First-principles data

GLLB-SC gives tetragonal O3 Pb1 Zr1 in P4mm, no. 99 a hole eff. mass (directional harmonic avg.) of 0.706 m_0. r2SCAN+D4 gives calcite CaCO3 (under biaxial strain of +0.8% in the (0001) plane) a hole eff. mass (directional harmonic avg.) of 2.691 m_0, a strain energy E_s of 0.583 meV/atom and an average in-plane stress (tensile positive) of 1.096 GPa.